First-principles data

orthorhombic Zr₄TeS₃ [Pmm2, #25]; MACE-MPA-0 (machine-learned potential) (remark: doubtful: the cell and its end members may not have kept one structure); ΔE_mix vs. Pnma ZrTe and Pnma ZrS: 82.86 meV/atom